crystal; method; valence band offset Ev(ZrGeTe4) − Ev(Si) [eV]; conduction band offset Ec(ZrGeTe4) − Ec(Si) [eV]
Cmc21 ZrGeTe4(010) on Fd-3m Si(110), fit 4; r2SCAN+rVV10 with HSE06 band edges; 0.439; -0.0384